DFT results

crystal; symmetry; functional; hyperbolic bandwidth [eV]; average interband dielectric loss factor ε″ over the 800–2500 nm band
hexagonal Ag1 P2 Pd1 Sr2; P-6m2; r2SCAN; 0.59; 7.4
tetragonal Au3 Ba2 Ga4 Zn1; P-4m2; r2SCAN; 0.00; 28
tetragonal In1 Mn1 Ni2; I4/mmm; r2SCAN; 0.00; 10
orthorhombic Pt2 Sn1 Y1; Cmcm; r2SCAN; 0.00; 32
tetragonal Mg1 Pd2 Ta1; P4/mmm; r2SCAN; 0.00; 36
orthorhombic ordered Hf1.5Zr0.5Ni; Fmm2; r2SCAN; 0.00; 66
monoclinic Ca2 Cu2 Zn1; C2/c; r2SCAN; 0.00; 47
tetragonal Al1 Ca1 Ga1 Pt2; I-4m2; r2SCAN; 0.00; 35
orthorhombic Al1 Ge3 La2; Imm2; r2SCAN; 0.00; 35
monoclinic Ag8 Al3 La3; C2/m; r2SCAN; 0.00; 41
Hf2PdSb3; P-4m2; r2SCAN; 0.02; 27
tetragonal B1 Pt3 Y1; P4mm; r2SCAN; 0.00; 28
orthorhombic La1 Pd10 Pt2; Fmmm; r2SCAN; 0.00; 54
monoclinic In1 Li4 Rh1; P21/m; r2SCAN; 0.00; 31
monoclinic Al6 Ga2 Hf1; C2/m; r2SCAN; 0.00; 74
HoNiSb2; P4/nmm; r2SCAN; 0.00; 38
tetragonal Cu4 Ga2 Ti1 Zn1; P4/mmm; r2SCAN; 0.00; 36
orthorhombic Al5 Ru6 Zn1; Immm; r2SCAN; 0.00; 18
hexagonal Ge2 Pt1 Zr6; P-62m; r2SCAN; 0.00; 37
hexagonal Ir5 La1; P6/mmm; r2SCAN; 0.00; 66
tetragonal Ga4 Ir3 La2 Ru1; P-4m2; r2SCAN; 0.00; 34
orthorhombic As1 Ga2 Pt3; Cmcm; r2SCAN; 0.00; 44
tetragonal Cu2 Mg4 Sr1; P42/mnm; r2SCAN; 0.00; 47
tetragonal Al1 Pt4 Si3 Sr2; P-4m2; r2SCAN; 0.00; 41
NiCuAs; P4/nmm; r2SCAN; 0.00; 26
monoclinic Cu2 Ni3 Zn2; C2/m; r2SCAN; 0.00; 35
Sr2Ir3; Cmce; r2SCAN; 0.38; 26
KAu4Sn2; I-4c2; r2SCAN; 0.00; 21
tetragonal Ga5 Hf2 Mo1; I4/mmm; r2SCAN; 0.00; 39
TaNb5W6; Immm; r2SCAN; 0.00; 25
Y2Mg2In; R-3m; r2SCAN; 0.00; 33
hexagonal Bi1 Mg14 Ni1; P-6m2; r2SCAN; 0.00; 69